DFT results

With r²SCAN, we obtain for GeZrO4 (space group P-4m2) (remark: doubtful) a hole mass (harmonic mean over directions) of 1.517 m_e.